transition-state theory on PBEsol with r2SCAN+rVV10's prefactor gives an isolated Mn adatom on Ru(0001) under 1.5% biaxial tensile strain (remark: not checked against measurements) a rate per path of hopping in the easiest direction (25 °C) of 2.8e+08 s⁻¹, a rate per path of hopping in the easiest direction (100 °C) of 1.7e+09 s⁻¹, a rate per path of hopping in the easiest direction (250 °C) of 1.4e+10 s⁻¹ and a rate per path of hopping in the easiest direction (400 °C) of 4.3e+10 s⁻¹.